w-BN (P63mc, #186), Fe replacing B (Fe_B), substitution level 1/36 / BLYP / total magnetic moment per cell 5 Bohr magnetons / largest atomic spin magnetic moment 3.696 Bohr magnetons